DFT results

* diamond cubic silicon, Ag_Si, charge 0, spin 1/2, about Cs symmetry, nucleus: Si with 3 Si at 2.33 to 2.35 Å and 1 Ag at 2.47 Å, with the most spin, mean of 2 alike: HSE06 (remark: not the lowest state that a search found; not HSE06's ground state; may be spin-contaminated; sensitive to the k-mesh; rough, as it's sensitive to the k-mesh; the isotropic part lacks core polarization) principal ²⁹Si hyperfine value (smallest in size) -79.3 MHz, principal ²⁹Si hyperfine value (middle in size) -80.8 MHz, principal ²⁹Si hyperfine value (largest in size) -177 MHz